DFT results

r2SCAN+rVV10 gives CuLa₂CsSe₃S in #63 a DOS-weighted average of E − E_VBM over occupied Cu 3d states of -1.51 eV, an occupation n_4p per Se atom of 4.8, a DOS-weighted average of E − E_VBM over occupied Se 4p states of -2.21 eV, an occupation n_3p per S atom of 4.9 and a DOS-weighted average of E − E_VBM over occupied S 3p states of -2.65 eV.